Computed values

r2SCAN+D3(BJ) run on SbICl6 [P-421m] (remark: doubtful) finished: electron band mass = 2.76 m_e
r2SCAN+rVV10 run on C3H5ClN2S [P21/c] (remark: doubtful) finished: electron band mass = 4.69 m_e
DFT (PBEsol) run on LaSiO [R-3m] finished: electron band mass = 0.32 m_e
r2SCAN meta-GGA run on Ag5LaTe4 [C2/m] finished: electron band mass = 0.05 m_e
r2SCAN meta-GGA run on MoCa2O5 [C2] finished: electron band mass = 3.39 m_e
r2SCAN meta-GGA run on high-pressure clinoenstatite (MgSiO3) [C2/c], shear strain of +1.8% between the [001] and [010] directions finished: electron band mass = 0.42 m_e
r2SCAN meta-GGA run on R-Nb2O5, (100) plane strained biaxially by -0.75% finished: electron band mass = 0.63 m_e [measured: unstrained Nb2O5 (phase not stated): electron mass = 3 m_e (density-of-states)]
rVV10 run on SiH2Br2 [C2/c] (remark: doubtful) finished: electron band mass = 0.56 m_e
r2SCAN meta-GGA run on Al4SnGeTe2 [I-4], -2.4% uniaxial strain along [110] (remark: doubtful) finished: electron band mass = 0.23 m_e
r2SCAN meta-GGA run on PbB2Te4 [I422] (remark: doubtful) finished: electron band mass = 0.39 m_e
SCAN+rVV10 run on Zn3Be3SeTe5 [P3m1] finished: electron band mass = 0.20 m_e
HSE06+D3 run on C4H10N2O2 [Pnma], (100) plane strained biaxially by +0.8% finished: electron band mass = 2.15 m_e